* monoclinic Ge1 Sn1 Y2 (space group P21/m): r2SCAN Y 4d contribution to N(EF) in states per eV per Y atom 0.65, Sn 5s contribution to N(EF) in states per eV per Sn atom 0.005, Sn 5p contribution to N(EF) in states per eV per Sn atom 0.22, Ge 4s contribution to N(EF) in states per eV per Ge atom 0.006, Ge 4p contribution to N(EF) in states per eV per Ge atom 0.17